LaAlGe (lanthanum aluminum germanide) in #109, (110)-oriented surface, 6.2 Å film | PBEsol | surface formation energy 1.14 J m-2
BaSr2Ti3O9 (barium strontium titanium oxide) in #164, point defect Ni_Ti (site 1 of 2), 16.7% Ni | HSEsol (remark: doubtful) | calculated widest gap in the density of states around E_F 2.021 eV
rock-salt CdO, (110)-oriented surface, 9.9 Å film | BLYP | density of states N(E) averaged over approximately E_F ± 0.2 eV 0.178 states/eV per atom
MnFeTe2 (manganese iron telluride) in #164, (10-10)-oriented surface, 14.1 Å film | PBEsol | magnetic moment per atom 1.25 Bohr magnetons per atom
Hf2Te2HF3 in #69 | PBEsol | density 6.174 g/cm³ | average nearest-neighbor distance ⟨d_NN⟩ 2.193 Å | a 8.068 Å | c 10.90 Å | average nearest-neighbor distance around F (CN = 2) 2.051 Å | average nearest-neighbor distance around H (CN = 2) 1.980 Å
Ni4Al3Sn in Im-3m, neutral Sn vacancy, 32-atom cell | r²SCAN | density of states N(E) averaged over approximately E_F ± 0.4 eV 0.445 states/eV per atom
tetragonal AgInSe2, point defect V_In×, 32-atom cell | r²SCAN | average outward movement of the atoms coordinating the defect site -0.161 Å | greatest distance moved by any host atom 0.238 Å
zinc-blende SnC, point defect B_Sn, 12.5% B | AM05 (remark: doubtful) | M_tot per cell 0.083 Bohr magnetons | highest spin magnetic moment among all atomic sites 0.006 Bohr magnetons
Sc5GaN6 (scandium gallium nitride) in #12, (100)-oriented surface, 20.3 Å film | PBE | electron affinity 3.31 eV
In2GaP3 (indium gallium phosphide) in #119, (100)-oriented surface, 10.1 Å film | PBEsol | average nearest-neighbor distance ⟨d_NN⟩ 2.442 Å | film thickness measured between the outermost atomic centers 8.685 Å | shortest interatomic contact 2.332 Å
Al3V3N8 (aluminum vanadium nitride) in #174 | PBE (remark: doubtful: the average over energy may be far from the value at the Fermi level itself, and can even change the other way) | density of states N(E) averaged over approximately E_F ± 0.4 eV 0.158 states/eV per atom
MgZnRh4O8 (magnesium zinc rhodium oxide) in #216 | revPBE | m_e* 0.58 m0
Pt2Si3 (platinum silicide) in #194, (0001)-oriented surface, 12.1 Å film | r²SCAN | calculated band-gap energy 0.00 eV
ScInAlN3 (scandium indium aluminum nitride) in #156, point defect V_Al×, 24-atom cell | HSE06 (remark: doubtful: the moment doesn't fit the electron count, so bands are partly filled on this k-mesh) | calculated widest gap in the density of states around E_F 1.318 eV | calculated HOMO-LUMO gap 0.000 eV | M_tot per cell 1.999 Bohr magnetons | highest spin magnetic moment among all atomic sites 0.439 Bohr magnetons
ordered MoS0.5Se1.5 in #156, point defect V_Se× (site 1 of 3), 24-atom cell | PBE+D3(BJ) | calculated HOMO-LUMO gap 0.000 eV
Co3Ge2 (cobalt germanide) in #187, (11-20)-oriented surface, 7.9 Å film | PBE | magnetic moment per atom 0.55 Bohr magnetons per atom